Computed values

Calculations on Se on P's site in Ga3AlP4 [P-43m] (an ordered alloy) with r²SCAN yield a Bader charge of the Se atom (defect charge +1) of -1.02 e.